First-principles data

## half-Heusler CuMgSb, (2 1 0) surface
r²SCAN results
surface energy: 0.9 J/m²

## monoclinic CoHf2Si2 [C2/m]
r²SCAN results
net magnetic moment: 0.0 μB per atom

## orthorhombic NiSi [Pnma], (0 0 1) surface, spin-paired calculation
r²SCAN results
surface energy: 1.9 J/m²

## Y5ZrN4 [C2/m]
r²SCAN results
volume: 17 Å³ per atom

## monoclinic Bi5Sc6Te [C2/m], (1 3 1) surface
GGA-PBEsol results
surface energy: 0.5 J/m²

## cubic Na3SbTe3 [P213]
HSE results
calculated least direct gap: 2.11 eV
calculated band gap with spin-orbit coupling: 1.86 eV

## orthorhombic In3Pt4Sr2 [Cmce], neutral missing Sr atom (v(Sr))
GGA-PBEsol results
change of the net moment by a vacancy: 0.00 μB

## Ta3SiC [Cmcm], (150) surface
r²SCAN results
work function: 4.1 eV

## CuHgSeCl [Pbam]
HSE results
calculated band gap: 1.6 eV

## orthorhombic Zn2Au3Sr [Cmcm]
r²SCAN results
volume: 21 Å³ per atom

## tetragonal Be4CdTe5 [I-4]
HSE06+D3 results
formation energy: -0.4 eV per atom

## Ti3CSb [Cmcm], (130) surface
r²SCAN results
remark: on (130), with the saddle 0.37 eV below the gas
barrier to splitting gaseous H2 in r2SCAN: 0 eV

## NaLuO2 [R-3m]
HSE results
calculated least direct gap: 5.59 eV
calculated band gap with spin-orbit coupling: 5.55 eV

## orthorhombic Nb5Te [Cmmm]
r2SCAN+rVV10 results
calculated band gap: 0.0 eV

## orthorhombic Ni6NbSc [Pmm2], N in an interstitial position (N(i))
r²SCAN results
binding energy of one added N atom: 0.36 eV
volume that one added N atom takes up: 7.8 Å³
change of the cell's net moment with one N atom added: 0.00 μB

## tetragonal ZnNi4La2Si3 [P-4m2], (1 0 0) surface, spin-paired calculation
r²SCAN results
surface energy: 1.4 J/m²